Formula	Space group	Method	Result
Sc5Co2Cu	I4/mcm, #140	r2SCAN	mean Bader basin volume (Sc) 13.1 Å³; mean Bader basin volume (Co) 25.6 Å³; mean Bader basin volume (Cu) 28.8 Å³
CaIn2I8	C2/m, #12	r2SCAN+rVV10	mean Bader basin volume (Ca) 14.6 Å³; mean Bader basin volume (In) 21.6 Å³; mean Bader basin volume (I) 51.7 Å³
Rh5Cu	P4/mmm, #123	r2SCAN	mean Bader basin volume (Rh) 13.9 Å³; mean Bader basin volume (Cu) 10.8 Å³
CaCoNiB2	I-4m2, #119	r2SCAN	mean Bader basin volume (Ca) 12.7 Å³; mean Bader basin volume (Co) 11.8 Å³; mean Bader basin volume (Ni) 11.9 Å³; mean Bader basin volume (B) 12.4 Å³
Co3Ni2Pd2	C2/m, #12	r2SCAN	mean Bader basin volume (Co) 10.8 Å³; mean Bader basin volume (Ni) 11.1 Å³; mean Bader basin volume (Pd) 15.4 Å³
Th2PuSe3	P-3m1, #164	r2SCAN+rVV10	mean Bader basin volume (Th) 24.1 Å³; mean Bader basin volume (Pu) 22.1 Å³; mean Bader basin volume (Se) 28.1 Å³
CaPd2In7	I4/mmm, #139	r2SCAN	mean Bader basin volume (Ca) 14.1 Å³; mean Bader basin volume (Pd) 22.2 Å³; mean Bader basin volume (In) 24.8 Å³
TiNi3Pt4	I4/mmm, #139	r2SCAN	mean Bader basin volume (Ti) 8.5 Å³; mean Bader basin volume (Ni) 10.4 Å³; mean Bader basin volume (Pt) 17.1 Å³
Li3Pd2Sn	Fddd	r2SCAN	mean Bader basin volume (Li) 3.6 Å³; mean Bader basin volume (Pd) 27.8 Å³; mean Bader basin volume (Sn) 25.2 Å³
La5SbTe4	I4/mmm	r2SCAN+rVV10	mean Bader basin volume (La) 24.7 Å³; mean Bader basin volume (Sb) 44.2 Å³; mean Bader basin volume (Te) 42.9 Å³
Cs2NaGdI6	Fm-3m, #225	r2SCAN+rVV10	mean Bader basin volume (Cs) 44.8 Å³; mean Bader basin volume (Na) 9.3 Å³; mean Bader basin volume (Gd) 17.8 Å³; mean Bader basin volume (I) 54.9 Å³
Ba8PdAs2	C2/m, #12	r2SCAN	mean Bader basin volume (Ba) 48.9 Å³; mean Bader basin volume (Pd) 49.3 Å³; mean Bader basin volume (As) 49.6 Å³
Cr2VTe4	C2/m	r2SCAN	mean Bader basin volume (Cr) 12.6 Å³; mean Bader basin volume (V) 12.7 Å³; mean Bader basin volume (Te) 34.4 Å³
AgMg4(AsO4)3	I-42d, #122	r2SCAN	mean Bader basin volume (Ag) 16.8 Å³; mean Bader basin volume (Mg) 4.8 Å³; mean Bader basin volume (As) 7.5 Å³; mean Bader basin volume (O) 14.0 Å³
Ho3CrB7	Cmcm	r2SCAN	mean Bader basin volume (Ho) 14.3 Å³; mean Bader basin volume (Cr) 9.6 Å³; mean Bader basin volume (B) 10.4 Å³
LaBiO3	P21/c, #14	r2SCAN	mean Bader basin volume (La) 20.2 Å³; mean Bader basin volume (Bi) 19.7 Å³; mean Bader basin volume (O) 15.2 Å³
K2Sc2TiS6	C2/m, #12	r2SCAN	mean Bader basin volume (K) 21.4 Å³; mean Bader basin volume (Sc) 10.0 Å³; mean Bader basin volume (Ti) 9.0 Å³; mean Bader basin volume (S) 30.6 Å³
V2MoMnB4	Pmm2, #25	r2SCAN	mean Bader basin volume (V) 8.7 Å³; mean Bader basin volume (Mo) 12.8 Å³; mean Bader basin volume (Mn) 9.6 Å³; mean Bader basin volume (B) 8.6 Å³
V2RuRh9	P4/mmm, #123	r2SCAN	mean Bader basin volume (V) 9.1 Å³; mean Bader basin volume (Ru) 13.6 Å³; mean Bader basin volume (Rh) 14.5 Å³
Rb3NpPu3S8	R-3m, #166	r2SCAN+rVV10	mean Bader basin volume (Rb) 28.4 Å³; mean Bader basin volume (Np) 19.3 Å³; mean Bader basin volume (Pu) 20.8 Å³; mean Bader basin volume (S) 33.1 Å³
C40H24N2Ni2O10	P-1, #2	r2SCAN+rVV10	mean Bader basin volume (N) 12.8 Å³; mean Bader basin volume (H) 6.2 Å³; mean Bader basin volume (Ni) 9.2 Å³; mean Bader basin volume (C) 10.3 Å³; mean Bader basin volume (O) 15.9 Å³
KBaBiPoO6	P21/m, #11	r2SCAN	mean Bader basin volume (K) 19.2 Å³; mean Bader basin volume (Ba) 23.0 Å³; mean Bader basin volume (Bi) 15.9 Å³; mean Bader basin volume (Po) 12.3 Å³; mean Bader basin volume (O) 15.1 Å³
Na4Ca2SiP4	Cc, #9	r2SCAN	mean Bader basin volume (Na) 10.5 Å³; mean Bader basin volume (Ca) 14.4 Å³; mean Bader basin volume (Si) 9.2 Å³; mean Bader basin volume (P) 42.0 Å³
Cs3HI2	P-3m1, #164	r2SCAN+rVV10	mean Bader basin volume (Cs) 42.6 Å³; mean Bader basin volume (H) 24.9 Å³; mean Bader basin volume (I) 62.2 Å³